When Co<sub>6</sub>Fe<sub>5</sub>TiDy(013) surface (space group Imm2) is calculated with r2SCAN, the γ<sub>surf</sub> is 2.34 J/m^2.
When stannite SnCdCu<sub>2</sub>S<sub>4</sub> is calculated with Boltzmann equation in the hybrid HSE06, the highest-to-lowest directional ratio of lattice thermal conductivity κ<sub>l</sub> at room temperature obtained by solving the BTE with HSE06 is 1.16, the phonon thermal conductivity κ<sub>ph</sub> in the direction where it is lowest, from the Boltzmann equation with HSE06 at room temperature is 5.80 W m-1 K-1, the mean relative phonon linewidth at room temperature (HSE06) is 2.4 % and the orientationally averaged κ<sub>ph</sub> at room temperature from the BTE with HSE06 force constants is 6.43 W m-1 K-1.
We ran phonons at Γ and the response to a field (r2SCAN) on Ag2CdSiS4 (space group I-42m) and found that its ε<sub>static</sub> as supplied to AMSET is 8.9 and its effective polar phonon frequency in energy units is 29 meV.
We ran r2SCAN+rVV10 on Al<sub>2</sub>CaSrSi<sub>2</sub>N<sub>6</sub>(001) surface (space group P1) and found that its γ<sub>surf</sub> is 1.71 J/m^2.
We ran HSE06 on DyOF (space group R-3m) (remark: 4f levels left out) and found that its theoretical minimum direct band gap is 6.66 eV.
We ran r2SCAN+rVV10 on GaCdAgTe<sub>3</sub> (space group Cc) (temperature: 300) and found that its highest principal lattice thermal conductivity (LTC) at room temperature from an r2SCAN phonon BTE calculation is 1.72 W m-1 K-1, its average LTC at room temperature excluding isotope scattering, from r2SCAN Boltzmann transport calculations is 1.59 W m-1 K-1, its four-phonon contribution to the total scattering rate of heat-carrying phonons at room temperature (BTE, r2SCAN) is 25.0 %, its κ-weighted median phonon MFP (r2SCAN, BTE, 300 K) is 94.2 nm, its lattice thermal conductivity along the a axis at room temperature from the Boltzmann transport equation with r2SCAN is 1.55 W m-1 K-1 and its b-axis κ<sub>l</sub> at room temperature obtained by solving the BTE with the r²SCAN functional is 1.51 W m-1 K-1.
We ran a thermal average over PBEsol's bands (fitted to HSE06's, with spin-orbit coupling) on ZnMg<sub>2</sub>P<sub>2</sub> (space group P3m1) and found that its valence-band conductivity effective mass based on HSE06 bands is 0.443 mₑ.
We ran HSE06 on Dy<sub>2</sub>CF<sub>2</sub> (space group P-3m1) (remark: 4f levels left out) and found that its theoretical minimum direct band gap is 2.05 eV and its theoretical band gap including spin-orbit coupling is 1.88 eV.
We ran r2SCAN on the (11-20) surface of Ca3ZnO4 (space group P63mc) and found that its γ<sub>surf</sub> is 0.86 J/m^2.
When Ti<sub>3</sub>ZrN<sub>4</sub> (space group Cmmm) is calculated with r2SCAN, the phonon contribution to the resistivity at room temperature along the best-conducting axis is 20.20 μΩ-cm.
We ran Meep, on r2SCAN+rVV10 on Re<sub>3</sub>N (space group P-6m2) (gap: HSE06, wavelength: 365, period: 100, width: 30, height: 200) and found that its TM transmittance of the wire-grid polarizer at 365 nm is 45 %.
When Tm<sub>3</sub>Sb (space group P4<sub>2</sub>/n) is calculated with r2SCAN, the modulus of rigidity is 34 GPa and the elastic modulus is 87 GPa.
When Zn<sub>3</sub>PtSr<sub>3</sub> (space group C2/m) is calculated with r2SCAN, the ρ<sub>calc</sub> is 5.69 g cm⁻³, the ΔE vs. competing phases is 21 meV per atom, the cohesion energy is 2.66 eV per atom and the DOS at E<sub>F</sub> is 0.62 per eV per atom.
When InS (space group P6<sub>3</sub>/mmc) is calculated with r2SCAN+rVV10, the lattice thermal conductivity along the a axis at room temperature from the Boltzmann transport equation with r2SCAN is 15.75 W m-1 K-1, the b-axis κ<sub>l</sub> at room temperature obtained by solving the BTE with the r²SCAN functional is 15.75 W m-1 K-1, the lattice thermal conductivity along [001] at room temperature obtained by solving the BTE with r2SCAN force constants is 2.20 W m-1 K-1, the κ-weighted median phonon MFP (r2SCAN, BTE, 300 K) is 82.9 nm, the average LTC at room temperature excluding isotope scattering, from r2SCAN Boltzmann transport calculations is 11.32 W m-1 K-1 and the four-phonon contribution to the total scattering rate of heat-carrying phonons at room temperature (BTE, r2SCAN) is 15.0 %.
When Sn<sub>2</sub>TlTe<sub>3</sub> (space group P-3m1) is calculated with r2SCAN+rVV10, the modulus of rigidity is 15 GPa and the elastic modulus is 39 GPa.
We ran r2SCAN+rVV10 on Cu2CdGeSe3S (space group Cm) and found that its average volume per atom is 21.9 Å^3/atom.